Neutral Ga on the As site (GaAs) (site 3 of 4) in Ga5AlN2As4 in #156 (relative to the pure elements, supercell of 48 atoms) was studied in GGA-PBEsol (remark: doubtful), where its formation enthalpy equals 1.12 eV.
Within r²SCAN, YMoN3 in #11 is found to have a direction-averaged hole mass m_h (harmonic mean) of 0.750 m_e.
Sn4Zn4Te5Se3 in #35 was studied in rev-vdW-DF2, where its real refractive index (193 nm) equals 1.298 and its imaginary refractive index (193 nm) equals 2.071.
Ag5Cu in #8 was studied in MEAM (force field), where its lowest zone-center optical phonon frequency (negative if imaginary) equals 61.34 1/cm.